Simulation summary

compound; space group; system; method; computed VBM–CBM gap [eV]; expt.
PtAs; P6₃/mmc, No. 194; -; r2SCAN; 0.00; -
Cd₃MgTe₄; Cm, No. 8; -; HSE06; 1.90; -
NiPd₂(100) slab; I4/mmm, No. 139; slab thickness = 6.8 Å; HSE06; 0.00; -
CoCdMgAs₂O₈; P1, No. 1; -; HSE06; 3.22; -
Mg₂BaTe₃; Immm, No. 71; -; RS-DDH; 1.81; -
Zn₂BeSeTe₂(112̄0) slab; P3m1, No. 156; slab thickness = 4.1 Å; HISS; 3.94; -
Au4CuGa; -; (010) film, about 11 Å thick ({001} on the underlying tetragonal axes), with Pt for the outermost Au; HSEsol; 0.00; -
TiAl3; Fmmm; -; r2SCAN; 0.00; TiAl3 (phase not stated): band gap 0 eV (metallic, no gap)
Fe2Co4Pd3Pt3; Cm; -; r2SCAN; 0.00; -
Au₆Ca₂Sb; P3̄m1, No. 164; -; HISS; 0.00; -
SnSr₂S₃; C2/c, No. 15; -; r2SCAN; 2.33; -
GaAlIn₆Ba; P4mm, No. 99; -; HSE06; 0.00; -
Bi₂SrLi₄; R3̄m, No. 166; -; HSE06; 0.96; -
HgZn₂SnS₄; P4̄2m, No. 111; -; HISS+SOC; 0.85; -
GaFeRuHf(110) slab; F4̄3m, No. 216; slab thickness = 4.3 Å; HISS; 0.00; -
Al₂GaInO₆(001) slab; C2/c, No. 15; slab thickness = 10.4 Å; HSE12s+SOC; 3.61; -